DFT results

a-InZnO (In:Zn = 1:2), O atom (bonded to 2 In and 2 Zn; 3.15 Å from the defect) at an O vacancy holding one H (charge +1; as H on metal; the missing O was bonded to 4 Zn; nearest metals Zn at 1.9 Å, Zn at 1.9 Å, Zn at 2.0 Å, Zn at 2.5 Å and Zn at 3.5 Å); LAK on r2SCAN geometries (remark: such values missed their lab check; a learned potential made the glass); ¹⁷O quadrupole coupling constant (C_Q) -2.17 MHz
a-InGaO (In:Ga = 1:5), O atom (bonded to 3 Ga; 2.51 Å from the defect) at an O vacancy holding two H (charge +2; as one H on metal and a hydroxyl; the missing O was bonded to 1 In and 2 Ga; nearest metals Ga at 1.8 Å, Ga at 1.9 Å, In at 2.3 Å, Ga at 3.1 Å and Ga at 3.3 Å); LAK on r2SCAN geometries (remark: such values missed their lab check; a learned potential made the glass); ¹⁷O quadrupole coupling constant (C_Q) 3.43 MHz
amorphous InGaZnO_x (In/Ga/Zn molar ratio 1/3/2), O atom (bonded to 1 In, 1 Ga and 1 Zn; 1.84 Å from the defect) at interstitial H (charge -1; as a hydroxyl; nearest metals Zn at 2.3 Å, Zn at 2.4 Å, Ga at 2.6 Å, In at 2.6 Å and In at 3.0 Å); HSE06 on r2SCAN geometries (remark: such values missed their lab check; a learned potential made the glass; metals trap two of the electrons, and in HSE06 such forms are almost never as stable as charge +1); ¹⁷O quadrupole coupling constant (C_Q) 5.10 MHz
amorphous InGaZnO_x (In/Ga/Zn molar ratio 1/1/4), O atom (bonded to 2 Ga and 1 Zn; 2.80 Å from the defect) at an O vacancy holding one H (charge +1; as H on metal; the missing O was bonded to 2 Ga and 2 Zn; nearest metals Ga at 1.8 Å, Ga at 1.9 Å, Zn at 2.5 Å, Zn at 2.7 Å and Zn at 3.3 Å); LAK on r2SCAN geometries (remark: such values missed their lab check; a learned potential made the glass; includes a lasting rearrangement of the glass); ¹⁷O quadrupole coupling constant (C_Q) 5.38 MHz